Hf-doped Mo(100) (one substitutional Hf in the topmost layer) | rev-vdW-DF2 | z(Hf) − z(top atoms of clean surface): 0.30 angstrom | Hf offset from the lattice site: 0.37 angstrom | nearest Hf–Mo separation: 2.83 angstrom | net Bader charge of Hf: 0.85 e | Δr_max (host atoms): 0.10 angstrom